Calculated properties

At the transition-state theory on r2SCAN+rVV10 level, the reaction Ru(PhEt)(Et-chd) → Ru(PhEt)* + Et-chd (Ru(PhEt)(Et-chd) = (1-ethyl-1,4-cyclohexadiene)(ethylbenzene)ruthenium) on amorphous Si3N4, surface groups: 4.3 NH2/nm² + 4.3 NH/nm² (10 Pa gas pressure, 1.16 nm² cell) (remark: this method missed its lab check on sticking probabilities; a lower path may exist; an approximate top, which may be no true saddle; crowded by its periodic images; its edge-sharing tetrahedra may be unusually reactive; one patch of a glass that a learned potential made; the slab has a lower form) shows a Arrhenius activation energy of the reaction from the adsorbed state (250 °C) of 2.09 eV, a log10 of the prefactor of the reaction from the adsorbed state in s⁻¹ (250 °C) of 15.1 and a log10 of the rate constant of the reaction from the adsorbed state in s⁻¹ (250 °C) of -5.1.
At the r2SCAN meta-GGA level, a Ga atom (bonded to 4 O; 3.82 Å from the defect) at an O vacancy (charge +2; the missing O was bonded to 2 Ga and 1 Zn; nearest metals Zn at 1.9 Å, Ga at 2.1 Å, Ga at 2.7 Å, In at 3.6 Å and Ga at 3.8 Å) in amorphous InGaZnO4 (remark: such values missed their lab check; a learned potential made the glass; includes a lasting rearrangement of the glass) shows a quadrupole coupling C_Q of ⁷¹Ga of -14.5 MHz and a field-gradient asymmetry η of 0.74.
According to LAK on r2SCAN geometries, an O atom (bonded to 1 In, 1 Ga and 1 Zn; 3.25 Å from the defect) at interstitial H (charge -1; as a hydroxyl; nearest metals Zn at 2.4 Å, Zn at 2.4 Å, Ga at 3.1 Å, In at 3.4 Å and Ga at 3.4 Å) in amorphous oxide with a metal composition of In:Ga:Zn = 1:1:4 (remark: such values missed their lab check; a learned potential made the glass; metals trap two of the electrons, and in HSE06 such forms are almost never as stable as charge +1) has a quadrupole coupling C_Q of ¹⁷O of 4.41 MHz.
According to ωB97M-V//ωB97X-D3(BJ), the dissociation of rearranged CoHF2⁺ into CoF2⁺ and H in the gas phase (remark: not checked against measurements) has a dissociation energy at 0 K of 4.51 eV.
According to RPBE//rev-vdW-DF2, the dissociation of adsorbed Ta(CH3O) into adsorbed Ta and adsorbed CH3O on the Si-terminated TaSi2(10-12) surface (remark: the saddle has no imaginary mode on a rigid slab; the barrier may be too low, as DFT didn't follow the whole path) has an activation barrier from the adsorbed reactant of 2.11 eV.
At the r2SCAN with HSE06 band edges level, C substituting for Zr in ferroelectric orthorhombic zirconium dioxide (remark: the carriers may be the host's own; a charge may not be stable; a further charge may be stable) shows a highest stable charge of 4 e.
According to rev-vdW-DF2, the reaction CH3CH2OH* + Cl* → CH3CH2O* + HCl* on Rh(111) precovered with 6.0 Cl per nm² (slab area 1.01 × 10⁻¹⁴ cm² per cell) (remark: this method missed its lab check on clean surfaces' barriers) has an activation barrier from the separately adsorbed reactants of 1.62 eV, a reverse activation barrier from the separately adsorbed products of 0.60 eV and an energy of the transition state less that on the clean surface, both relative to the gas of 0.37 eV.
According to r2SCAN+rVV10, a Cl atom (in Cl2OP; bonded to P) of reacted POCl3 (split into Cl2OP (on Cu) and Cl (on Cu)) on adsorbate-free Cu (111) facet (areal coverage of 1.14 per square nanometer) (remark: other products may be lower) has a bond length Cl-P of 2.05 Å and a height above the adsorbate-free surface's top heavy atom of 3.7 Å.
According to optB88-vdW//rev-vdW-DF2, the reaction Mo(CH2CHCH2)Cp(CO)* → Mo(CH2CHCH2)(Cp)* + CO* on Mo(110) (remark: the same calculation in rev-vdW-DF2 missed its lab check) has an activation barrier from the adsorbed reactant of 0.81 eV.
According to HSE06 ΔSCF, an O atom (bonded to 1 Si at 1.67 Å and 2 Hf at 2.12 to 2.32 Å; 3.0 Å from the defect's centre; 0.5 Å into the monoclinic HfO2 from the interface) at an O vacancy (charge 0; 1.8 Å into the monoclinic HfO2 from the interface) in a stack of monoclinic HfO2(001) on amorphous SiO2 (remark: atoms' shifts narrowly missed their lab check; one small model of the interface) has a core-level O 1s binding-energy shift (relative to the same atom without the defect) of -0.06 eV.
According to HSE06 on r2SCAN geometries, an H atom (neighbours In at 1.78 Å (which has 5 O); nearest O at 2.70 and 2.72 Å) at an O vacancy holding one H (charge 0; as H on metal; the missing O was bonded to 2 In, 1 Ga and 1 Zn; nearest metals Zn at 2.0 Å, In at 2.3 Å, In at 2.3 Å, Ga at 2.3 Å and Ga at 3.3 Å) in amorphous oxide with a metal composition of In:Ga:Zn = 4:1:1 (remark: a learned potential made the glass; it may ionize in a larger cell; this form is never the stable one in HSE06) has a net s spin on the atom (in its PAW sphere) of 0.005 electrons.
At the transition-state theory on optB88-vdW//r2SCAN+rVV10 level, the reaction O-H* + Ru(EtCp)(dmpd) → O-Ru(dmpd)* + EtCpH (Ru(EtCp)(dmpd) = (2,4-dimethylpentadienyl)(ethylcyclopentadienyl)ruthenium) on amorphous HfO2 with 6.7×10¹⁴ OH/cm² (10 Pa gas pressure, 1.19 nm² cell) (remark: r2SCAN+rVV10 missed its lab check on sticking probabilities; crowded by its periodic images; one patch of a glass that a learned potential made; with estimated vibrations) shows a log10 of the rate constant of the reaction from the adsorbed state in s⁻¹ (250 °C) of -6.2.